Computed values

Within rev-vdW-DF2, surface-bound SiHF on silicon-terminated NiSi$_2$(111) (remark: this method missed its lab check) is found to have a formation energy (against HF(g), SiH4(g) and H2(g)) of -1.40 eV.

Nb_Hf in the TiN(001)–m-HfO$_2$(010)–TiN(001) capacitor stack with 3.7 surplus O per nm² (2.9 Å from the electrode's outer plane at interface 1, at a site bonded to 6 O, 9.4×10¹³ per cm²) was studied in PBEsol (remark: one site in one model; not checked against measurements), where its formation energy at the electrode's Fermi level (against bcc Nb and hcp Hf) equals 2.39 eV.

Within ωB97M-V//r2SCAN+rVV10, TiCl$_4$ on the GaN(10$\bar{1}$0) surface, terminated by F on the outermost Ga and H on the outermost N, one per atom (coverage 1.01 per nm², reacted: split into TiFCl3 (with F from the surface, on F) and Cl (on Ga), 1 Ti-Cl bond opened) (remark: not checked against measurements; other products may be lower) is found to have a reactive adsorption energy from the gas (negative if exothermic) of -1.80 eV.

Within r2SCAN, a peroxo defect of charge +2 arising from hole self-trapping in noncrystalline Ga-Zn oxide (Ga:Zn molar ratio 5:1) (on atoms within a few Å of an O site at the top of the valence band, originally bonded to Ga at 1.90 Å, Ga at 1.90 Å, Zn at 2.07 Å, Ga at 2.29 Å) (remark: a learned potential made the glass; not checked against measurements, and a related check on crystals missed; a single hole may be bound too weakly; one site in one model) is found to have a transition level below conduction band (+2/+1) of 2.14 eV and a transition level above valence band (+2/+1) of 0.12 eV.

Within PBEsol, Pt$_3$Ge (#140) (r2SCAN structure) (remark: the lattice has imaginary phonons at 295 K in one or more functionals) is found to have a mean Fermi velocity of 3.45 ×10⁵ m/s.

Within HSE06 (relaxed in HSE06), O_i in a-In-Ga-Zn-O (In:Ga:Zn = 3:1:1) (at a site where it rests at charge 0 as a peroxide ion, with O bonded to Zn at 1.96 Å, In at 2.22 Å, In at 2.26 Å, and O bonded to Ga at 2.03 Å, Zn at 2.05 Å, In at 2.59 Å, Fermi level at the conduction band minimum, against ½O2) (remark: a learned potential made the glass; not checked against measurements, and a related check on crystals missed; one site in one model; a lower form of another sort isn't counted) is found to have a formation energy (charge -1) of 0.39 eV.

Within HSE06 on r2SCAN geometries, an In atom (neighbours O at 2.08, 2.10 and 2.24 Å; H at 1.68 Å; nearest metal In at 3.37 Å; 1.68 Å from the defect) at an O vacancy holding one H (charge 0; as H on metal; the missing O was bonded to 2 In and 1 Zn; nearest metals In at 1.9 Å, In at 2.3 Å, Zn at 2.4 Å, In at 3.2 Å and Zn at 3.3 Å) in reduced-density amorphous InGaZnO$_4$ (ρ = 5.53 g cm⁻³) (remark: not checked against measurements; a learned potential made the glass; this method's Ga and In couplings were 30 to 70% too small in two measured radicals; the isotropic part lacks core polarization; this form is never the stable one in HSE06) is found to have an isotropic ¹¹⁵In hyperfine coupling of -158 MHz, a principal ¹¹⁵In hyperfine value (smallest in size) of -147 MHz, a principal ¹¹⁵In hyperfine value (middle in size) of -162 MHz and a principal ¹¹⁵In hyperfine value (largest in size) of -167 MHz.

acetylacetone (enol) adsorbed on α-cristobalite SiO2(101) with 4.9 Si-CH3 per nm² (coverage 0.61 per nm², intact) was studied in HSE06-D3//r2SCAN+rVV10 (remark: not checked against measurements; at best metastable, as a reacted form is lower in r2SCAN+rVV10), where its adsorption energy (negative if bound) equals -0.41 eV.

the wet chemical oxidation of the Si-Ge bond in SiGe (cluster model SiHF$_2$-GeH$_3$) by HO$_2$⁻ in water (3 further explicit waters, etchant at 1 mol/L, multistep oxidation) was studied in ωB97M-V/C-PCM//B3LYP-D4 (remark: this method missed its lab check; ωB97M-V's barriers for Ge and SiGe are far above those from measured etch rates), where its Gibbs energy barrier at 25 °C (largest rise from the reactants or any minimum reached first) equals 38.3 kJ/mol and its log10 of the Eyring rate per bond in s⁻¹ (25 °C, 1 mol/L of etchant) equals 6.1.

PdAl (#198) (r2SCAN structure) was studied in PBEsol + Boltzmann transport with a constant relaxation time (remark: the same calculation in r2SCAN missed its lab check on Hall coefficients for a constant mean free path), where its ordinary weak-field Hall coefficient at 295 K (negative if electron-like) equals 2.69 ×10⁻¹⁰ m³/C.

Within r2SCAN+rVV10, MeSH adsorbed on Mo(110), with half a layer of O in threefold hollows (2×1) (coverage 0.89 per nm², reacted: split into CH3S (on Mo) and H (on Mo), 1 S-H bond opened) (remark: not checked against measurements; other products may be lower) is found to have a reactive adsorption energy from the gas (negative if exothermic) of -2.30 eV.

the gas-phase reaction MoO2Br2 + NH3 → MoO2Br(NH2) + HBr was studied in transition-state theory on ωB97M-V//PBE0-D3(BJ) (remark: not checked against measurements; the barrier from the reactants' complex may be much higher), where its log10 of the rate per molecule in s⁻¹ under 100 Pa of the co-reactant (200 °C) equals -5.8, its log10 of the rate per molecule in s⁻¹ under 100 Pa of the co-reactant (300 °C) equals -4.3 and its log10 of the rate per molecule in s⁻¹ under 100 Pa of the co-reactant (400 °C) equals -3.2.

Within ωB97M-V/SMD//B3LYP-D4, the aqueous oxidation of the Si-Si bond of SiH2(OH)-SiH2OH (a cluster model of silicon) by HO2⁻ (3 further explicit waters, etchant at 1 mol/L, multistep oxidation) (remark: this method missed its lab check) is found to have an electronic energy of the reactant complex relative to the separated reactants of -75.8 kJ/mol, an electronic energy of the first transition state relative to the separated reactants (Si-O forms) of -55.9 kJ/mol, an electronic energy of the intermediate relative to the separated reactants (adduct) of -73.7 kJ/mol, an electronic energy of the second transition state relative to the separated reactants (Si-O forms, Si-Si breaks, O-O breaks and H transfer) of -46.5 kJ/mol and an electronic energy of the product complex relative to the separated reactants of -658.0 kJ/mol.

Within PBE0-D3(BJ)//ωB97X-D3(BJ), the ionizing collision of an electron with a free PbF molecule yielding Pb + F⁺ + 2e (remark: not checked against measurements; an atom's spin-orbit lowering may be too small) is found to have a thermochemical threshold energy at 0 K of 21.46 eV.

The reaction [C6H6N]* + Ru(tmm)(CO)3 → [C6H6N]Ru(tmm)(CO)2* + CO (Ru(tmm)(CO)3 = tricarbonyl(trimethylenemethane)ruthenium) at a full inhibitor layer of aniline (bound by aniline + OH* → C6H6N* + H2O; 3.9 per nm²) on amorphous Ta$_2$O$_5$ surface with an OH density of 4.7 nm⁻² (1.27 nm² cell, gas at 10 Pa) was studied in transition-state theory on optB88-vdW//r2SCAN+rVV10 (remark: not checked against measurements; one patch of a glass that a learned potential made; the slab has a lower form; with estimated vibrations), where its log10 of the net rate per site in s⁻¹, ignoring competing reactions (150 °C) equals -22.1, its log10 of the net rate per site in s⁻¹, ignoring competing reactions (250 °C) equals -18.0 and its log10 of the net rate per site in s⁻¹, ignoring competing reactions (350 °C) equals -15.2.

Carbon displaced off-center from the aluminum lattice site in Al$_2$Lu (#227) was studied in RPBE + defect scattering theory (remark: not checked against measurements), where its residual resistivity in the dilute limit equals 24.0 μΩ cm per at.%.

Within HSE06 on r2SCAN geometries (VASP), substitutional Te solute on the P site at a coherent (111) twin boundary in GaP (#216) (a rotation twin, charge +1, relative to its site in the bulk on the polar fault's lower-energy side) (remark: not checked against measurements; uncertain by about 0.005 eV from the potential step across the fault) is found to have a site energy (1.2 Å from the fault's middle towards the cation face, in hexagonal stacking) of -0.033 eV and a site energy (2.0 Å from the fault's middle towards the anion face, in cubic stacking) of -0.008 eV.

Interstitial C in β-Si3N4 (P63/m) (charge -1, spin 1/2, about Cs symmetry, nucleus: N with 3 Si at 1.73 to 1.74 Å, 3.47 Å from the atom with the most spin, mean of 2 alike) was studied in HSE06, where its net p spin on the atom (in its PAW sphere) equals 0.003 electrons.

the layered hexagonal polymorph of GaN (kept unbuckled) with scandium on 25% of all metal sites and every other basal plane left dopant-free (stress-free, Ga36Sc12N48 cell) was studied in r2SCAN+rVV10, where its lattice constant a equals 3.425 Å and its lattice constant c equals 4.537 Å.

Within transition-state theory on r2SCAN+rVV10, the reaction [C2H3O2]* + HfCp2Cl2 → Cl* + [C2H3O2]Hf(C5H5)2Cl* (HfCp2Cl2 = dichlorobis(cyclopentadienyl)hafnium) at a full inhibitor layer of acetic acid (bound by AcOH → C2H3O2* + ½ H2; 7.4 per nm²) on bare W(110) (1.48 nm² cell, gas at 10 Pa) (remark: not checked against measurements; from a constrained structure, not a true saddle; the final products' energy is unknown; with estimated vibrations) is found to have a log10 of the net rate per site in s⁻¹, ignoring competing reactions (150 °C) of -59.9, a log10 of the net rate per site in s⁻¹, ignoring competing reactions (250 °C) of -48.8 and a log10 of the net rate per site in s⁻¹, ignoring competing reactions (350 °C) of -41.2.

an isolated neutral V–Ta atom pair (lowest electronic state found, relative to the separate atoms) was studied in scalar-relativistic r2SCAN (remark: not checked against measurements; r2SCAN's free V atom has a configuration that isn't the lowest in CCSD(T); lacks spin-orbit coupling, which matters here), where its interaction energy (1 Å apart) equals 120.6 eV, its interaction energy (1.1 Å apart) equals 70.62 eV, its interaction energy (1.2 Å apart) equals 40.61 eV, its interaction energy (1.3 Å apart) equals 22.34 eV, its interaction energy (1.4 Å apart) equals 11.43 eV and its interaction energy (1.5 Å apart) equals 4.699 eV.

Within r2SCAN, a freestanding 1.86-nm-thick (111)-oriented thin film of Cu (#225) (9 atomic layers, with 9 H atoms/nm² adsorbed in an ordered layer on the top face) (remark: not checked against measurements) is found to have an adsorption energy per H atom (against ½ H2, negative if bound, without zero-point energy) of -0.27 eV.

Within PBE0-D3(BJ)/SMD//B3LYP-D4, the aqueous cleavage of the Si-B bond of SiH2(OH)-BH3⁻ (a cluster model of boron-doped silicon) by water (3 further explicit waters, in pure water, direct path with no adduct) (remark: this method missed its lab check) is found to have a Gibbs energy of the reactant complex relative to the separated reactants (25 °C) of 11.4 kJ/mol, a Gibbs energy of the first transition state relative to the separated reactants (H transfer, 25 °C) of 129.8 kJ/mol, a Gibbs energy of the intermediate relative to the separated reactants (with the bond whole, 25 °C) of 46.6 kJ/mol, a Gibbs energy of the second transition state relative to the separated reactants (Si-O forms and Si-B breaks, 25 °C) of 60.4 kJ/mol and a Gibbs energy of the product complex relative to the separated reactants (25 °C) of -71.4 kJ/mol.

SiMe2(NMe2)2 adsorbed on bare Ta(110) (coverage 0.81 per nm², intact) was studied in vdW-DF2 (remark: at best metastable, as a reacted form is lower in r2SCAN+rVV10), where its shortest bond from adsorbate N to surface Ta equals 2.62 Å.

B2 RuGa (Pm-3m) was studied in r2SCAN (remark: not checked against measurements), where its ballistic conductance per area (across the (001) plane) equals 1.23 ×10¹⁵ S/m², its ballistic conductance per area (across the (110) plane) equals 1.30 ×10¹⁵ S/m², its ballistic conductance per area (across the (111) plane) equals 1.31 ×10¹⁵ S/m² and its ballistic conductance per area (mean over all planes) equals 1.29 ×10¹⁵ S/m².

Interstitial H next to interstitial N in monoclinic HfO2 (P21/c) (net spin 1 μB at charge +3 and 0 μB at charge +2, in a metastable form at charge +2) was studied in HSE06 (remark: the pair isn't bound at some charges), where its transition level above valence band (+3/+2) equals 1.83 eV and its transition level below conduction band (+3/+2) equals 3.89 eV.

Within HSE06-D3(BJ)//r2SCAN+rVV10, the etch step (*Si)SiF3 + HF(g) → *SiH + SiF4(g) (HF breaking the last Si-Si back bond; once the site has reacted with 2 HF) on Si(110) surface with each topmost Si atom bonded to one H atom (1.25 nm² cell) (remark: r2SCAN+rVV10 missed its lab check on barriers) is found to have an activation barrier (from the adsorbed state) of 1.74 eV and a transition-state energy (relative to the separated reactants) of 1.56 eV.

Within PBEsol, a 180° domain wall lying on (10$\bar{1}$0) in R3c LiTaO$_3$ (the X wall) (remark: not checked against measurements) is found to have a wall energy of 77 mJ/m², a barrier for the whole wall to move one step of 11.9 mJ/m² and a change in polarization across the wall of 117.2 μC/cm².

One CH4 molecule in H-containing amorphous SiBCN (8 at.% H, simulated as Si$_{28}$B$_{24}$N$_{54}$C$_8$H$_{10}$) (at one cell's bottleneck, in a ring of 4 Si, 3 B and 7 N atoms, centred 1.54 Å from the nearest atom of the undisturbed glass, closest contact H to B 1.56 Å, at the transition state) was studied in r2SCAN+rVV10 (remark: the glass is a bond-switching model; for the intact gas, which may also react with the glass), where its harmonic wavenumber of the guest with the glass held still (7th highest mode) equals 1410 cm-1, its harmonic wavenumber of the guest with the glass held still (8th highest mode) equals 1340 cm-1, its harmonic wavenumber of the guest with the glass held still (9th highest mode) equals 1280 cm-1, its harmonic wavenumber of the guest with the glass held still (10th highest mode) equals 890 cm-1, its harmonic wavenumber of the guest with the glass held still (11th highest mode) equals 680 cm-1 and its harmonic wavenumber of the guest with the glass held still (12th highest mode) equals 600 cm-1.

aqueous H3PO2 (singlet, protonated at O; ligand, in any protonation state: hypophosphite) was studied in ωB97M-V/SMD//B3LYP-D4 with no outer waters, where its intrinsic atomic orbital charge on the most negative donor atom equals -1.08 e and its intrinsic atomic orbital charge on the most positive H equals 0.438 e.

Within harmonic transition-state theory on optB88-vdW//rev-vdW-DF2, SiOC(CH$_3$)(CHC(CH$_3$)(O))* → acac* + Si* on the Rh(211) surface (acac: acetylacetonate) (remark: the same calculation in rev-vdW-DF2 missed its lab check on barriers) is found to have a log10 of the forward rate constant in s⁻¹ (200 °C) of 3.9, a log10 of the forward rate constant in s⁻¹ (300 °C) of 5.6, a log10 of the forward rate constant in s⁻¹ (400 °C) of 6.8 and a log10 of the backward rate constant in s⁻¹ (300 °C, per site at unit coverages) of 6.9.

the dissociation of adsorbed CH$_3$C(O)O into adsorbed CH$_2$C(O)O and H on Ru(10$\bar{1}$1) was studied in rev-vdW-DF2, where its C-H distance in the transition state (breaking bond) equals 1.51 Å, its magnitude of the transition state's imaginary frequency (rigid slab) equals 865 cm-1, its net Bader charge on the adsorbate in the transition state equals -0.89 e and its zero-point correction to the forward barrier equals -0.16 eV.